At the r2SCAN level, KTaSi2O7 in P4bm, No. 100 shows a hole self-trapping energy of 1.37 eV and a self-trapped hole (STH) level above Ev of 3.15 eV.
At the r2SCAN level, YWO4 in P2/c shows a total magnetic moment per atom of 0.00 μ_B/atom.
At the r2SCAN level, Ta4C3Sb2 in P-3m1, No. 164 shows a mass density of 11.55 g/cm3, an energy relative to the most stable decomposition products of 73 meV per atom, a cohesive energy per atom of 7.12 eV per atom and a total DOS at the Fermi energy of 0.40 per eV per atom.
According to r2SCAN, Ru4Ta5O18 in P4_2/mnm, No. 136 has a mass density of 8.74 g/cm3, an energy relative to the most stable decomposition products of 27 meV per atom, a cohesive energy per atom of 6.61 eV per atom and a total DOS at the Fermi energy of 0.14 per eV per atom.
At the r2SCAN level, Mo8B16H in R3m (no spin) shows an E_f of -0.39 eV per atom.
At the r2SCAN+U level, ScRhV2O8 in Pnnm shows a cell volume per atom of 12.4 A^3/atom.
According to HSE06, Li3AlN2 in Ia-3, No. 206 has a calculated smallest direct band-gap energy Eg,dir of 4.15 eV. Experimentally, it has a band gap of 4.4 eV (direct).
According to r2SCAN, Mg6ScHf5N12 in F222, No. 22 has a cell volume per atom of 11.1 A^3/atom.
According to RPBE, the (0001) Ir9Pt12Cu2Zn4 surface in P-31m, No. 162 (slab: large) has an Ead of H using RPBE of -0.02 eV, an OOH adsorption energy (RPBE) of 4.60 eV and a RPBE-calculated ΔE_ads(H) − ΔE_ads(OOH) of -4.62 eV.
According to r2SCANh, Ca10In2O13 in P-1 has an E_f of -2.92 eV per atom.
At the r2SCAN+rVV10 level, the (10-14) surface of Ge2TeSe in R-3m (remark: the crystal distorts in a learned potential) shows an electron affinity χ from a semilocal functional of 3.87 eV and a semilocal ionization energy of 4.07 eV.
According to HSE06, Li6UZr2N6 in P-31m, No. 162 has a calculated smallest direct band-gap energy Eg,dir of 0.38 eV.
At the HSE06 with spin-orbit coupling level, AgCu2TaTe4 in P-42m, No. 111 shows a difference between the direct and fundamental band gaps (HSE06+SOC) of 0.65 eV and a HSE06 band gap reduction due to spin-orbit coupling of 0.15 eV.
At the r2SCAN level, the (10-10) surface of Sc3AlN2 in P63/mmc shows an electron work function of 3.09 eV.
At the r2SCAN level, Ti7WSnO in C222_1, No. 20 shows a calculated band-gap energy of 0.00 eV.
According to HSE06, AgGe23O47 in Pm, No. 6 has a calculated band-gap energy of 2.50 eV.
At the r2SCAN level, BaLa2O4 in P2_1/m, No. 11 shows a total magnetic moment per atom of 0.00 μ_B/atom.
According to G0W0 with spin-orbit coupling, LiGeSiN3 in Cc, No. 9 has a calculated band-gap energy of 5.94 eV.
At the r2SCAN level, Zn9O8F2 in P-4m2, No. 115 shows a total magnetic moment per atom of 0.00 μ_B/atom.
According to r2SCAN, AgCd2AlO4 in I-4, No. 82 has a cell volume per atom of 14.4 A^3/atom.
At the r2SCAN level, the (102) SrCa2SiO5 surface in P2_1/c, No. 14 (remark: on (102), C next to Ca and Sr, H to Ca, O and Sr) shows a r2SCAN E_act for CH4_ads dissociation of 0.86 eV, a r2SCAN E_act for surface dissociation of CH4 (gas-phase initial state) of 0.62 eV and an ETS(CH4 dissociation, r²SCAN) of 0.62 eV.
At the r2SCAN+rVV10 level, BaCu2Te2 in Pnma, No. 62 shows a mass density of 6.78 g/cm3, an energy relative to the most stable decomposition products of 18 meV per atom and a cohesive energy per atom of 3.95 eV per atom.
According to r2SCAN, Pt4Ag3Au5 in P-62m, No. 189 has a cell volume per atom of 16.6 A^3/atom.
According to r2SCAN+rVV10, Be2GeSiAs4 in Pc has a cell volume per atom of 19.2 A^3/atom.